When the B2 YIr (110) surface is calculated with DFT (PBE), the surface energy is 1.38 J/m2.

We ran HSE06+D3 on defect chalcopyrite CdAl₂Te₄ [I4̄, No. 82] and found that its calculated band gap is 2.47 eV.

When MoNiAs [Pnma, No. 62] is calculated with r2SCAN meta-GGA, the density is 9.44 g/cm³, the energy above competing phases is 78 meV/atom, the cohesive energy is 4.56 eV/atom and the states at Fermi level is 0.50 per eV per atom.

When a crystal of WSe₂ with niobium doping of 10^19 per cm³, thermally annealed at 425 °C following 1000 °C growth at anion share 0.3 under hydrogen at 10^−3.5 bar is calculated with HSE06 defect energies with mass action (remark: in holes, at the solubility limit), the log10 of the doping limit per cm³ is 20.96.

We ran r²SCAN on 4H-SiC:Al ([Al] = 10^19.85 cm⁻³, growth temperature 2000 °C, anion share 0.7) and found that its log10 of the holes per cm³ is 19.18, its acceptor level is 0.160 eV, its log10 of the solubility per cm³ is 20.42 and its supersaturation is -0.564 eV.

We ran r2SCAN meta-GGA on the TmPdGe (031) surface [Imm2, No. 44] and found that its surface energy is 1.26 J/m2.

We ran r²SCAN+rVV10 on CaGe₂P₂ [R3̄m, No. 166] and found that its density is 4.02 g/cm³, its energy above competing phases is 87 meV/atom, its cohesive energy is 3.99 eV/atom and its states at Fermi level is 0.07 per eV per atom.

When TlGeF7 [P2/m] is calculated with r²SCAN+rVV10, the net moment is 0.00 μB/atom.

We ran r2SCAN meta-GGA on ThNiBC [P4/nmm, No. 129] and found that its energy of formation is -0.57 eV/atom.

When Li₇Mg₂Ga₇O₁₆ [P2/m, No. 10] is calculated with r2SCAN meta-GGA, the electronic permittivity by r2SCAN is 3.44.

We ran r2SCAN meta-GGA on Ho₂LuNi₂ [C2/m, No. 12] and found that its energy of formation is -0.36 eV/atom.

We ran r²SCAN+rVV10 on RbSn₂Cl₅ [I4/mcm, No. 140] and found that its volume is 28.0 Å³/atom.

When Ge grown at 900 °C and doped with Ga to 10^20.47 cm⁻³ is calculated with r²SCAN (remark: in holes, at the solubility limit), the log10 of the doping limit per cm³ is 20.94.

When Co₅Ni₂₆Si₁₂ [P321, No. 150] is calculated with r2SCAN meta-GGA, the volume is 10.7 Å³/atom.

When Ru(0001)-supported Ru₃Sn with an applied strain of +2% at 200 °C is calculated with PBE, the d-band centre is -1.48 eV, the lowest exchange energy with the second layer is 2.21 eV, the CO adsorption energy is -1.86 eV and the CO coverage is 0.50 ML.

When a crystal of AlSb with magnesium doping of 10^17.52 per cm³, thermally annealed at 450 °C following 680 °C growth at anion share 0.3 under hydrogen at 10^−1 bar is calculated with r²SCAN, the log10 of the holes per cm³ is 17.46 and the supersaturation is -0.671 eV.